{"formula": "amorphous mixed oxide of indium, gallium and zinc in the atomic proportions 4:2:3", "case": "O atom (bonded to 2 In, 1 Ga and 1 Zn; 2.81 Å from the defect) at interstitial H (charge -1; as a hydroxyl; nearest metals Zn at 2.7 Å, Ga at 2.7 Å, Zn at 2.7 Å, In at 2.8 Å and In at 3.0 Å)", "xc": "LAK on r2SCAN geometries", "remark": "such values missed their lab check; a learned potential made the glass; metals trap two of the electrons, and in HSE06 such forms are almost never as stable as charge +1; includes a lasting rearrangement of the glass", "C_Q(¹⁷O) [MHz]": 2.36}
{"formula": "CF2 adsorbed on Ru(0001) precovered with 1 ML H in fcc hollows", "case": "coverage 0.99 per nm², reacted: CHF2 (with H from the surface, on Ru)", "xc": "vdW-DF2", "remark": "not checked against measurements; other products may be lower", "reactive chemisorption energy, gas-phase reference (negative = exothermic) [eV]": -1.77}
{"formula": "molybdenum disilicide", "sg": "I4/mmm", "case": "randomly distributed H interstitials, defect-to-lattice-site ratio 5.8:100", "xc": "DFT (PBEsol)", "N(EF) [states/(eV atom)]": 0.20}
{"formula": "(001) face of bare monoclinic HfO2", "case": "ordered monolayer of the thiol C11H24S (R-SH → RS* + H*, R = undecyl, H* on a surface anion), areal density 3.79 nm⁻², 1-molecule supercell", "xc": "r2SCAN+rVV10 on rev-vdW-DF2 geometries", "remark": "not checked against measurements", "reaction energy per molecule relative to the uncoated surface and gas-phase molecules (negative = favorable) [eV]": -2.68}
{"formula": "2H-WS2 (P63/mmc) with 6.25% of the S atoms replaced by Br (2.3×10²¹ cm⁻³)", "case": "periodically doped bulk layered solid, neutral dopants, cell held at the pristine r2SCAN+rVV10 size and shape, no spin-orbit interaction", "xc": "LAK on r2SCAN+rVV10 geometries", "remark": "not checked against measurements; one dopant per cell can't show mixed charge states", "number of free electrons per dopant atom": 1}
{"formula": "monoclinic HfO2(010) between Pt(111) electrodes", "case": "model's 4 Pt atoms bonded to nine Pt in the electrode in a stack", "xc": "PBEsol on r2SCAN geometries", "remark": "atoms' shifts narrowly missed their lab check; one small model of the interface", "mean Pt 4f binding energy minus its electrode-interior mean in the initial-state picture [eV]": -0.45, "minimum initial-state Pt 4f core-level shift relative to the mean line inside the electrode [eV]": -0.64, "highest Pt 4f binding energy shift without final-state screening, with zero at the mean line in the electrode interior [eV]": -0.28}
{"formula": "gas-phase dissociative ionization e⁻ + GeMe3 → GeMe2⁺ + CH3 + 2 e⁻", "xc": "r2SCAN-D4//ωB97X-D3(BJ)", "remark": "not checked against measurements", "0 K thermochemical threshold energy [eV]": 9.78}
{"formula": "gas-phase ion-pair formation e⁻ + B(allyl)Cl2 → BCl2⁻ + allyl⁺ + e⁻", "xc": "B2GP-PLYP-D3(BJ)//ωB97X-D3(BJ)", "remark": "not checked against measurements", "0 K thermochemical threshold energy [eV]": 10.52}
{"formula": "dissociation of SiBrCl2* into SiBrCl* and Cl* on the Si-terminated TiSi(210) surface (lattice parameters b < c < a)", "xc": "r2SCAN+rVV10//rev-vdW-DF2", "remark": "not checked against measurements", "ΔE_rxn (species adsorbed separately) [eV]": -0.07}
{"formula": "a-Al2O3 (7.2 OH/nm²)", "case": "reaction Mo(CO)6 → Mo(CO)5* + CO at a full inhibitor layer of bis(dimethylamino)dimethylsilane (bound by SiMe2(NMe2)2 + H* → SiC4H12N* + C2H7N; 1.8 per nm²), surface cell area 1.11 nm², p = 10 Pa", "xc": "transition-state theory on rev-vdW-DF2//r2SCAN+rVV10", "remark": "not checked against measurements; one patch of a glass that a learned potential made; the slab has a lower form; with estimated vibrations", "activation energy for reaction out of the adsorbed state from the Arrhenius equation at 250 °C [eV]": 1.60, "log10 of the first-order rate constant for reaction of the adsorbed species, in s⁻¹, at 250 °C": -3.8, "log10 of the backward rate constant (s⁻¹) at 250 °C": 7.2, "log10 of the reactive sticking probability at 250 °C": -17.1}
{"formula": "V_O in an Mo(110)/m-HfO2(010)/Mo(110) stack with 5.6 extra O atoms per nm²", "case": "in m-HfO2, 7.3 Å from the outermost atomic plane of the electrode at interface 2, coordinated by 3 Hf, 9.4×10¹³ cm⁻²", "xc": "r2SCAN meta-GGA", "remark": "one site in one model; another charge is nearly as low", "formal charge state of the defect at the electrode's EF [e]": 0.00, "number of electrons the electrode gains from the defect, from Bader analysis": 0.00, "shortest Hf–Hf interatomic distance across the vacancy [Å]": 3.31}
{"formula": "gaseous bis(bis(trimethylsilyl)amido)tin (Sn(hmds)2)", "case": "N atom (bonded to 2 Si and Sn; one of 2 alike), molecule in vacuo", "xc": "HSE06 ΔSCF on r2SCAN+rVV10 geometries", "N 1s ionization potential (IP, relative to vacuum, aligned to one experimental line) [eV]": 401.94, "EB(N 1s) − EB(N 1s of N bonded to 3 H in gas-phase NH3) [eV]": -3.58}
{"formula": "isolated system of one neutral neon atom and one neutral sulfur atom", "case": "lowest-energy state found, classical scattering from the repulsive branch, as a function of c.m. collision energy", "xc": "scalar-relativistic MP2", "remark": "not checked against measurements", "transport cross section at 100 eV [Å²]": 2.22, "transport cross section at 300 eV [Å²]": 1.29, "transport cross section at 1000 eV [Å²]": 0.575, "transport cross section at 3000 eV [Å²]": 0.228}
{"formula": "amorphous mixed oxide of indium, gallium and zinc in the atomic proportions 2:1:2", "case": "Zn atom (neighbours O at 1.91, 1.93 and 1.95 Å; nearest metal Zn at 2.88 Å; 2.29 Å from the defect) at an O vacancy (charge +1; the missing O was bonded to 2 In and 1 Zn; nearest metals In at 2.0 Å, In at 2.1 Å, Zn at 2.3 Å, Zn at 2.9 Å and Ga at 3.6 Å)", "xc": "r2SCAN meta-GGA", "remark": "not checked against measurements; a learned potential made the glass; it may ionize in a larger cell; the isotropic part lacks core polarization; this form is never the stable one in HSE06", "zinc-67 isotropic hyperfine constant [MHz]": 37.1, "smallest-magnitude principal component of the zinc-67 hyperfine interaction [MHz]": 34.2, "principal value of A(⁶⁷Zn) with the second-largest magnitude [MHz]": 34.3, "largest-magnitude principal value of the ⁶⁷Zn hyperfine tensor [MHz]": 42.6}
{"formula": "(Al, Ta) co-doped rutile TiO2 with 1 Al and 1 Ta on Ti sites in 8 formula units", "case": "most energetically favorable configuration examined, (001) film with +2% biaxial misfit strain, symmetry Cm, ideal rutile parent-cell axes a ≤ b, constant-strain monodomain response at 0 K", "xc": "r2SCAN+rVV10 with PBEsol's Born charges and ε∞", "remark": "this method missed its lab check; the cell is polar, so this may be a frozen ferroelectric's response; undoped rutile TiO2 comes out much too soft", "large-signal εr (E ⊥ film plane, ±1 MV/cm)": 93.3, "change in out-of-plane polarization from 0 to 1 MV/cm, for the stiffer sign of the field [μC cm⁻²]": 7.96, "stored energy density U (E = 1 MV/cm, out of plane, stiffer polarity) [J/cm³]": 3.92}
{"formula": "niobium disilicide", "sg": "P6_222", "case": "random distribution of Si on the Nb sublattice, 37% of Nb sites, equivalent to 12.2 per 100 total lattice sites", "xc": "DFT (PBEsol)", "remark": "the lattice partly rebuilt itself on relaxing", "mass density [g/cm^3]": 4.65, "volume dilatation referred to a perfect lattice of as many sites (uncertain by no less than 0.5 percentage points) [%]": 3.3}